Simulation summary

Crystal, System, Method, Remark, "Change in Griffith work of interfacial separation per solute atom (Rice-Wang, negative if embrittling), solute on the IrAl fracture surface [eV]"
silicon substituted for aluminum at the coincidence interface of IrAl(110) and oxygen-terminated alpha-quartz SiO₂(0001), "one solute atom per 1.27 nm², matched at 10:6 surface cells, rotated by 0°, SiO2 strained by 1.4% and -0.6%", RPBE, "the same calculation in r2SCAN missed its lab check; an idealized interface, with no sites tried inside the SiO2; the partner has distorted; the conductor would break within itself first; the fracture surfaces are metastable; the bare oxygen-rich face may have a lower form", -0.51